Computed values

Cu<sub>3</sub>NiY<sub>4</sub> (Pm, No. 6) / r2SCAN / colour parameter L* 79 / a* value 1 / yellowness (b*) 5 / CIE 1976 a,b chroma 5
LaNa<sub>3</sub>Nd<sub>2</sub>Se<sub>6</sub> (C2/m, No. 12) / r2SCAN+rVV10 / electron effective mass 0.53 m₀